Mo(C6H6)2 adsorbed on a full inhibitor layer of (dimethylamino)trimethylsilane (bound by SiMe3(NMe2) + H* → SiC3H9* + C2H7N; 2.8 per nm²), less one molecule per cell, on OH-terminated amorphous SiO$_2$ (4.1 OH nm⁻²) (1.45 nm² supercell) was studied in rev-vdW-DF2//r2SCAN+rVV10 (remark: not checked against measurements; a structure isn't fully relaxed; one patch of a glass that a learned potential made; the slab has a lower form), where its adsorption energy for molecular (undissociated) adsorption, negative if favourable equals -0.64 eV.